Calculated properties

Within transition-state theory on r²SCAN+rVV10, one NH3 molecule in amorphous GeSe2 (at one cell's bottleneck, centred 2.26 Å from the nearest atom of the undisturbed glass, closest contact H to Se 2.66 Å) (remark: not checked against measurements; a learned potential made the glass; may hold only below about 10^2 Pa; one of the path's saddles is unconfirmed, so the barrier may be too low; a lower path may be missing; uncertain by an order of magnitude or more; a real film may be far more permeable) is found to have a log₁₀[P/(mol m⁻¹ s⁻¹ Pa⁻¹)] (that cell, dilute gas, 25 °C) of -21.0.